DFT results

compound, case, functional, remark, result
α-SiO2(0001) (quartz) bearing 9.7 geminal Si-OH groups per nm², "ordered monolayer of the silanetriol C11H24O3Si (O-H* + R-Si(OH)3 → O-Si(OH)2R* + H2O, R = undec-10-enyl), coverage 4.87 molecules nm⁻², 1 per surface cell", optB88-vdW on rev-vdW-DF2 geometries, not checked against measurements; the silanes aren't cross-linked; includes a rearrangement of the surface, energy of reaction per attached molecule starting from the unfunctionalised substrate and the gas (negative if downhill) -1.71 eV
low-density amorphous InGaZnO4 (4.75 g/cm³), "Zn atom (bonded to 4 O at 1.90 to 2.01 Å), non-defective cell, melt-quench realization 8", HSE06 on r2SCAN geometries, such values missed their lab check; a learned potential made the glass, ⁶⁷Zn quadrupolar coupling constant C_Q -13.2 MHz
amorphous oxide with a metal composition of In:Ga:Zn = 2:1:3, "O atom (bonded to 2 In and 1 Ga; 3.91 Å from the defect) at interstitial H (charge -1; as H on metal; nearest metals Zn at 1.7 Å, In at 2.0 Å, Zn at 3.0 Å, In at 3.0 Å and Zn at 3.5 Å)", DFT-r2SCAN, "not checked against measurements; a learned potential made the glass; usually not the lowest form at this charge; without the cell's charged background, about 0.2 eV higher per unit of positive charge; with the core hole its sign may differ", "ΔEB(O 1s, initial state) with respect to the pristine-film O average -0.25 eV; initial-state chemical shift of the O 1s XPS binding energy from the same atom's defect-free value 0.03 eV"
amorphous HfO2 with 6.7×10¹⁴ OH/cm², "reaction Hf(NMe2)4 → HfC8H24N4(H)* (in which the surface's O-H bond parts, with what it took from the surface in brackets; Hf(NMe2)4 = tetrakis(dimethylamido)hafnium) at a full inhibitor layer of trimethoxy(propyl)silane (bound by Si(nPr)(OMe)3 + H* → SiC5H13O2* + CH4O; 2.5 per nm²), less one molecule per cell,, supercell area of 1.19 nm²", optB88-vdW//r2SCAN+rVV10, not checked against measurements; one patch of a glass that a learned potential made, "TS energy relative to separated reactants -0.67 eV; activation barrier relative to the adsorbed state 0.53 eV; shift of the transition-state energy by the inhibitor, inhibited less uninhibited surface, each at its best site 1.61 eV; reaction energy from the separated reactants to the adsorbed products -1.16 eV"